Ga(CH$_3$)$_3$ + BBr$_3$ → Ga(CH$_3$)$_2$Br + BBr$_2$CH$_3$ TS (ligand exchange, gas phase), singlet reaction channel / ωB97X-D3(BJ) / Ga-C distance (breaking bond): 2.04 Å / Ga-C Mayer bond order (breaking bond): 0.82 / B-Br distance (breaking bond): 1.96 Å / B-Br Mayer bond order (breaking bond): 1.13 / Ga-Br distance (forming bond): 2.69 Å / Ga-Br Mayer bond order (forming bond): 0.24
the reactant complex of the gas-phase protolysis Ga(CH3)3 + HN(CH3)2 → Ga(N(CH3)2)(CH3)2 + CH4, singlet / ωB97X-D3(BJ) / Ga-C distance (bond that the reaction breaks): 2.00 Å / Ga-C Mayer bond order (bond that the reaction breaks): 1.01 / H-N distance (bond that the reaction breaks): 1.02 Å / H-N Mayer bond order (bond that the reaction breaks): 0.95 / Ga-N distance (bond that the reaction forms): 2.16 Å / Ga-N Mayer bond order (bond that the reaction forms): 0.36
the reactant complex of the gas-phase protolysis Ga(C2H5)3 + CH3CH2OH → Ga(CH3CH2O)(C2H5)2 + C2H6, singlet / ωB97X-D3(BJ) / Ga-C distance (bond that the reaction breaks): 2.00 Å / Ga-C Mayer bond order (bond that the reaction breaks): 0.99 / H-O distance (bond that the reaction breaks): 0.97 Å / H-O Mayer bond order (bond that the reaction breaks): 0.94 / Ga-O distance (bond that the reaction forms): 2.20 Å / Ga-O Mayer bond order (bond that the reaction forms): 0.28